Simulation summary

r2SCAN+rVV10 predicts that Ba$_{2}$Mg$_{2}$TiP$_{4}$ [P4$_{2}$/mcm, tetragonal] has a magnetic moment of 0.0 μB per atom.